Computed values

* the gas-phase reaction AlMe2(CF3) → AlMe(CF3) + Me: ωB97M(2)//PBE0-D3(BJ) (remark: not checked against measurements) BDE at 298 K 355.3 kJ/mol
* interfacial Si in the Cu(111)/Si$_3$N$_4$(0001) coincidence interface (beta polymorph of Si$_3$N$_4$), one solute atom per 0.50 nm², matched at 9:1 surface cells, rotated by 0°, Si3N4 strained by -0.3% and -0.3%: RPBE (remark: the same calculation in r2SCAN missed its lab check; an idealized interface, with no sites tried inside the Si3N4; the conductor would break within itself first; the fracture surfaces are metastable) Rice-Wang strengthening energy per solute atom (positive = strengthening, negative = embrittling), solute remaining on the Cu surface 0.10 eV